Computed values

a stack of amorphous ZrO2 on amorphous Al2O3, interface 1 by HISS (remark: one small model of the interface; the same calculation in HSE06 missed its lab check) → VBO, E_VBM(a-ZrO2) − E_VBM(a-Al2O3) 0.12 eV, ΔE_C = E_C(a-Al2O3) − E_C(a-ZrO2) 0.53 eV
the reaction cyclo[CCCHCHCHCH]* → CCHCHCHCHC* on Si-terminated TiSi(210) (axes b < c < a) by harmonic transition-state theory on r2SCAN+rVV10//rev-vdW-DF2 (remark: the same calculation in rev-vdW-DF2 missed its lab check on barriers) → log10 of the forward rate constant in s⁻¹ at 200 °C 1.2, log10 of the forward rate constant in s⁻¹ at 300 °C 3.3, log10 of the forward rate constant in s⁻¹ at 400 °C 4.8, log10 of the reverse rate constant in s⁻¹ at 300 °C 2.8
reaction Al(acac)* → Al* + acac* on Al/Ir-terminated IrAl(110), acac: acetylacetonate by optB88-vdW//rev-vdW-DF2 (remark: the same calculation in rev-vdW-DF2 missed its lab check) → activation energy from the adsorbed reactant 2.50 eV
reaction CH3OH* → CH3* + OH* on Ru(0001) precovered with 1.9 (EtCp) per nm², simulation cell of 1.59 nm² in the surface plane by optB88-vdW//rev-vdW-DF2 (remark: the same calculation in rev-vdW-DF2 missed its lab check on clean surfaces' barriers; a structure isn't fully relaxed) → activation energy from the adsorbed reactant 1.43 eV, reverse activation barrier from the separately adsorbed products 2.14 eV, apparent activation energy relative to the gas-phase reactant 0.79 eV
gaseous Mo(iPrCp), name: (isopropylcyclopentadienyl)molybdenum by binary-encounter-Bethe (BEB) theory on Hartree-Fock orbitals with an ωB97M-V threshold (remark: not checked against measurements; Hartree-Fock's electronic state may differ from DFT's) → maximum of the total ionization cross section σ_ion(E) for electron collisions 24.1 Å², position of the maximum in the electron ionisation cross-section 70 eV
dissociation step *Al(C2H5)2I → *Al(C2H5)I + *C2H5 on the (111) facet of Al3Sc terminated by both Al and Sc by harmonic transition-state theory on rev-vdW-DF2 (remark: this method missed its lab check on barriers; an adsorbate has partly split) → log10 of the forward rate constant in s⁻¹ at 200 °C 5.0, log10 of the forward rate constant in s⁻¹ at 300 °C 6.2, log10 of the forward rate constant in s⁻¹ at 400 °C 7.1
solid Sc(C8H16B)(C5HMe4)2 (C8H16B has SMILES [BH2-]1C2CCCC1CCC2, C5HMe4 has SMILES Cc1c(C)c(C)[cH-]c1C), molecular crystal in P-1 with Z = 4 in the primitive cell, ordered approximant of a disordered structure by rev-vdW-DF2 (remark: this method missed its lab check on differences between like compounds; this functional's sublimation energies depend on the pseudopotentials) → static sublimation energy without vibrational contributions 147.6 kJ mol⁻¹, molar enthalpy of sublimation at T = 298 K, taken as the electronic sublimation energy minus 2RT 142.6 kJ mol⁻¹, intermolecular cohesive energy (molecules fixed in their crystal conformation) 153.9 kJ mol⁻¹, negative of the monomer deformation energy in the crystal (−E_def) -6.4 kJ mol⁻¹
cubic Mo3Al (Pm-3n), interstitial H diffusion by r²SCAN (remark: not checked against measurements) → 3D migration energy barrier E_m without zero-point correction 0.33 eV, ZPE-corrected migration barrier for 3D diffusion 0.32 eV
β-Ga2O3, H-N pair (H(i)–N(O)), ground-state configuration in each charge state by r²SCAN (remark: the pair may not be bound; not checked against measurements) → algebraically smallest eigenvalue of P_ij, the elastic dipole tensor, in the +2 charge state with E_F at the valence-band edge (positive if the crystal expands) -4.7 eV, second-largest principal value of the elastic dipole tensor P_ij at q = +2 with the Fermi level at the valence band edge (positive sign for expansion) 8.8 eV, largest principal value of the elastic dipole tensor in charge state +2 with the Fermi level at the VBM (positive for lattice expansion) 12.0 eV
Si (Fd-3m), ordered alloy with Be on 1 of 16 Si sites, neutral Si15Be cell of symmetry F-43m, in shear on (111) along [11-2], other stresses relaxed by RPBE (remark: not checked against measurements; earlier instabilities weren't tested) → τ_ideal (true shear stress, first peak) 7.21 GPa, critical engineering shear strain at the stress peak 33.8 %, ideal shear strength change (τ_alloy − τ_host)/τ_host -7.6 %
gas-phase formation of TaBr4I and HBr from TaBr5 and HI by protonolysis by transition-state theory with Eckart tunneling on ωB97M-V//ωB97X-D3(BJ) (remark: this method missed its lab check on rates) → log10 of the reaction efficiency k/k_coll at 100 °C in the high-pressure limit -8.0, log10 of the reaction efficiency k/k_coll at 200 °C in the high-pressure limit -7.1, log10 of the reaction efficiency k/k_coll at 300 °C in the high-pressure limit -6.6, log10 of the reaction efficiency k/k_coll at 400 °C in the high-pressure limit -6.1
unsupported (001) nanosheet comprising 6 cationic layers of t-Hf0.5Zr0.5O2 (P42/nmc), hkl relative to a 3.6 Å × 3.6 Å × 5.2 Å cell, alternating Hf and Zr cation planes, each surface covered with 1 HF per 26 Å² cell by LDA on r2SCAN+rVV10 geometries (remark: not checked against measurements; the film left that phase as it relaxed, and what it became depends on the search) → surface excess energy per unit area relative to the parent crystal and gaseous HF at 0 K, averaged over both sides -0.066 J/m2, E − E_ref (ref.: bulk monoclinic P21/c with isolated HF at 0 K) 66.9 meV per cation, reaction energy per HF taken up by the bare film (negative if exothermic) -2.832 eV
Ti(NH2)F4*-to-Ti(HF)(NH)F3* step over the N/Ti-terminated TiN(100) facet by harmonic transition-state theory on optB88-vdW//rev-vdW-DF2 (remark: the same calculation in rev-vdW-DF2 missed its lab check on barriers; no saddle, and the path may rise further) → log10 of the forward rate constant in s⁻¹ at 200 °C -3.9, log10 of the forward rate constant in s⁻¹ at 300 °C -1.0, log10 of the forward rate constant in s⁻¹ at 400 °C 1.1, log10 of the reverse rate constant in s⁻¹ at 300 °C 12.7
gas-phase ion-pair formation e⁻ + Si(NMe2)2(NEtMe) → Si(NMe2)(NEtMe)⁺ + NMe2⁻ + e⁻ by B2GP-PLYP-D3(BJ)//ωB97X-D3(BJ) (remark: not checked against measurements) → thermochemical threshold at 0 K 8.83 eV
Hf in place of one Ni atom 3.8 Å below the Si-terminated NiSi2(111) surface by rev-vdW-DF2 (remark: this method missed its lab check on pure metals; a whole plane shifted sideways, so it may depend on the slab's size; metastable, as a structure with a displaced host atom lies lower) → Hf-for-Ni substitutional energy E_subst (reference states: pure solid Hf, pure ferromagnetic solid Ni) 2.65 eV
one Mo interstitial in hydrogenated amorphous silicon carbide, a-SiC:H, at 42% H, q = +2, midgap Fermi level, mean over the most stable site in each supercell by DD-PBE0 on r2SCAN geometries (remark: not checked against measurements; the glass is a bond-switching model) → incorporation energy relative to an isolated Mo atom -0.56 eV
tetragonal Hf0.5Zr0.5O2 (P42/nmc) with cation sites 3.12% occupied by Si and O sites 1.56% vacant, uncompensated, relaxed lattice parameters and positions (zero stress), one Zr16Hf15SiO63 SQS, no configurational averaging by r2SCAN+rVV10 → V/N_cation 33.06 Å³
amorphous phase of In-Ga-Zn-O with 4:2:3 cation stoichiometry, O atom (bonded to 1 In, 1 Ga and 1 Zn; 3.87 Å from the defect) at an O vacancy holding one H (charge +1; as H on metal; the missing O was bonded to 2 In and 2 Zn; nearest metals Zn at 1.8 Å, Zn at 1.9 Å, In at 2.0 Å, In at 2.6 Å and In at 3.7 Å) by LAK on r2SCAN geometries (remark: such values missed their lab check; a learned potential made the glass; the sign means little, as η is near 1) → ¹⁷O NMR quadrupolar coupling parameter C_Q -4.01 MHz
cubic Cu (Fm-3m), isolated 1.86 nm thick (111) slab, 9 atomic planes, ordered array of 9 N adatoms per nm² on the upper surface by RPBE on rescaled r2SCAN geometries (remark: not checked against measurements) → adsorption energy per N atom relative to ½ N2 (negative = bound, no ZPE) 2.21 eV
bond scission NH3(a) → NH2(a) + H(a) on Mo(110) with an ethylbenzene adlayer of 1.7 molecules/nm², 1.75 nm² cell, PhEt: ethylbenzene by RPBE//rev-vdW-DF2 (remark: the search may have missed a lower arrangement of the layer; any barrier to entering the layer is left out) → apparent activation energy relative to the gas-phase reactant 0.50 eV
HfSiO4/Si(001) interface, Si dangling bond (backed by three Si) (charge +1; 1.0 Å into the Si from the interface; nearest its centre are Si at 0.0 Å, Si at 2.3 Å and Si at 2.3 Å) in a stack by PBEsol on HSE06 geometries (remark: atoms' shifts narrowly missed their lab check; one small model of the interface) → average initial-state O 1s BE shift due to the defect for 2 atoms 4.3 Å from its center 0.12 eV
gaseous c-C5F8⁺, doublet, cation of: octafluorocyclopentene by ωB97X-D3(BJ) → least positive Hirshfeld partial charge among the fluorine atoms -0.03 e, most positive fluorine Hirshfeld atomic charge 0.11 e, least positive Hirshfeld partial charge among the carbon atoms 0.15 e, most positive carbon Hirshfeld atomic charge 0.23 e, lowest Hirshfeld spin population on a single F atom 0.01, maximum Hirshfeld spin population on a single F atom 0.12
glassy ZrSiO4, reaction Si-O + H2O → Si-OH + H-O of one molecule with one Si-O bond, at one typical 1.64 Å bond of the attacked SiO4 unit, leaving O shared by 1 Si and 2 Zr, its other bonds at 113° and 132° to this one by r2SCAN on r2SCAN+rVV10 geometries (remark: not checked against measurements; a learned potential made the glass; other bonds change too; the search is unsure in glasses with a metal) → energy of the unreacted molecule adjacent to the bond vs. the isolated molecule and guest-free glass -0.77 eV
the gas-phase dissociative ionization e⁻ + FSO3H → HOSFO⁺ + O + 2 e⁻, parent molecule: fluorosulfonic acid by r2SCAN-D4//ωB97X-D3(BJ) (remark: not checked against measurements) → thermochemical threshold at 0 K 15.38 eV
polar orthorhombic (Pca21) HfO2 with Y on 6.25% of the cation sites and F on 3.12% of the anion sites, stress-free, one quasi-random Hf30Y2O62F2 cell, lowest unconstrained path found for polarization reversal in 32 formula units by r2SCAN+rVV10 (remark: not checked against measurements) → ferroelectric switching energy barrier 49.3 meV per formula unit
bare Co(0001) surface, reaction Ru(C6H6)(chd) → C12H13Ru* + H* (by C-H scission; Ru(C6H6)(chd) = (benzene)(1,3-cyclohexadiene)ruthenium), lateral cell area: 0.84 nm² by RPBE//r2SCAN+rVV10 (remark: r2SCAN+rVV10 missed its lab check on barriers; a higher saddle may lie on the way; crowded by its periodic images; the adsorbed molecule has a nearly broken bond) → activation energy from the adsorbed state 1.12 eV
gas-phase dissociative ionization e⁻ + MoO2(OMe) → MoO(OMe)⁺ + O + 2 e⁻ by B2GP-PLYP-D3(BJ)//ωB97X-D3(BJ) (remark: not checked against measurements) → thermochemical threshold at 0 K 14.11 eV
first transition state in the aqueous cleavage of the Si-O bond of Si(OH)3-OHf(OH)3 (a cluster model of a silicate of Hf) by HF, 3 further explicit waters, etchant at 1 mol/L, associative path; at this point: Si-F forms by B3LYP-D4/C-PCM → Si(central)–O(leaving) bond length 1.623 angstrom, magnitude of the imaginary wavenumber 152 cm^-1, d(Si–F) of the forming bond 2.075 angstrom, angle between the incoming and leaving groups at the reaction center 87 degrees
bare Si0.5Ge0.5(100), with buckled dimers (p(2×2)), surface Ge atom (bonded to 3 Si, and to Si of the adsorbate; 0.4 Å below the adsorbate-free surface's top heavy atom) beside reacted SiMe2(NMe2)2 (split into C4H12NSi (on Ge and Si) and C2H6N (on Si)), coverage 0.82 per nm² by r2SCAN+rVV10 (remark: one random arrangement of the alloy; other products may be lower) → shortest Ge–Si bond 2.40 angstrom, longest Ge–Si bond length 2.46 angstrom, interatomic distance of the Ge-Si bond (substrate to adsorbate) 2.42 angstrom
SiHOCH3* → SiOCH3* + H* on the Si-terminated NbSi2(10-12) surface by RPBE//rev-vdW-DF2 (remark: not checked against measurements; the surface itself rearranges) → ΔE_rxn (species adsorbed separately) -0.48 eV
amorphous In-Ga-Zn oxide (In:Ga:Zn = 3:1:2), Zn atom (neighbours O at 1.86, 1.91 and 1.97 Å; nearest metal Zn at 2.72 Å; 2.33 Å from the defect) at an O vacancy (charge +2; the missing O was bonded to 1 In, 1 Ga and 2 Zn; nearest metals Zn at 2.0 Å, Zn at 2.3 Å, In at 2.6 Å, Ga at 2.6 Å and In at 3.3 Å) by r²SCAN (remark: not checked against measurements; a learned potential made the glass; without the cell's charged background, about 0.2 eV higher per unit of positive charge; with the core hole its sign may differ) → initial-state Zn 1s core-level shift (CLS) from the mean Zn binding energy in the defect-free film 1.21 eV, ΔE_B(Zn 1s, initial state) with respect to the same site in the defect-free cell 0.72 eV
[Zr(OH)2(H2O)6]²⁺ + C2H8O7P2 = [Zr(C2H6O7P2)(H2O)6]²⁺ + 2 H2O (aqueous), ligand, in any protonation state: 1-hydroxyethane-1,1-diphosphonate by r2SCAN-D4/SMD//B3LYP-D4 with no outer waters (remark: not checked against measurements, and ωB97M-V/SMD's mean absolute error on binding constants is 8.1 log units) → log K_eq at 25 °C 14.6